First-principles data

## Co2Ge3O8 (space group C2/m)
r2SCAN+U results
net magnetic moment μ: 0.00 μB/atom